First-principles data

Hf₈C₄N (space group R-3m, #166), O incorporated on the C sublattice (site 1 of 2), sublattice concentration 1/8 by HSE06 → density of states within about 0.4 eV of the Fermi level 0.292 states/eV per atom